{"formula": "Ga3Al2NP4", "case": "(010)-oriented film, film thickness ~8 Å, plane indexed on the ordered lattice, Sb replacing the outermost P atoms", "xc": "r2SCAN", "electron affinity [eV]": 3.8}